Calculated properties

r2SCAN with semicore states run on InGaZnO4 quenched into the amorphous state at 270 K ps⁻¹, Zn atom (bonded to 4 O at 1.91 to 2.06 Å), defect-free, quenched sample 8 (remark: such values missed their lab check; a learned potential made the glass) finished: C_Q(⁶⁷Zn) = -23.7 MHz